First-principles data

DD-r²SCAN predicts that a complex of Be substituting for Ga and a vacant Ga site in gallium mononitride (GaN) (spin magnetic moments of 3 and 2 μB in charge states -1 and -2, respectively, metastable in charge state -2) (remark: the spin is unsure) has a configuration-coordinate difference ΔQ between the q = -1 and q = -2 equilibrium geometries of 1.74 amu^½ Å and a max. atomic displacement, -1/-2 of 0.13 angstrom.
hybrid DFT (HSE06) predicts that a complex of Ga on a lattice site and interstitial Fe in elemental silicon (Si) (total spin moment of 4 μB in the +1 charge state and 3 μB in the 0 charge state) has a configuration-coordinate difference ΔQ between the q = +1 and q = 0 equilibrium geometries of 1.33 amu^½ Å and a max. atomic displacement, +1/0 of 0.14 angstrom.
DFT (r2SCAN) gives Na substituting for In in indium monophosphide (InP) (total spin moment of 1 μB in the -1 charge state and 0 μB in the -2 charge state) a configuration-coordinate difference ΔQ between the q = -1 and q = -2 equilibrium geometries of 2.95 amu^½ Å and a max. atomic displacement, -1/-2 of 0.26 angstrom.
hybrid DFT (HSE06) predicts that P on C's site next to interstitial C in 4H-SiC (P63mc) (on the hexagonal site of C, net spin 0 μB at charge +1 and 1 μB at charge 0) (remark: may be a broken-symmetry spin state; it has rearranged away from the named sites) has a configuration-coordinate difference ΔQ between the q = +1 and q = 0 equilibrium geometries of 4.56 amu^½ Å and a max. atomic displacement, +1/0 of 0.54 angstrom.
DFT (r2SCAN) predicts that Al on the N site in aluminium nitride (AlN) (total spin moment of 2 μB in the +2 charge state and 3 μB in the +1 charge state) has a configuration-coordinate difference ΔQ between the q = +2 and q = +1 equilibrium geometries of 3.77 amu^½ Å and a max. atomic displacement, +2/+1 of 0.47 angstrom.
HISS gives Ag substituting for Hf in hafnium zirconate (HfZrO₄) (Pc) (spin magnetic moments of 2 and 1 μB in charge states +1 and 0, respectively, metastable in charge state 0) (remark: the same atoms are lower as another defect) a configuration-coordinate difference ΔQ between the q = +1 and q = 0 equilibrium geometries of 3.02 amu^½ Å and a max. atomic displacement, +1/0 of 0.15 angstrom.